Q: What does DFT (r2SCAN) give for the (010) surface of Co2TiO6 (P21/c)?
A: The work function φ is 7.24 eV.

Task: estimate the r²SCAN+rVV10 result for nickel thiogallate (NiGa₂S₄) (P3̄m1, No. 164).
Answer: shear modulus μ 27 GPa and Young's modulus 68 GPa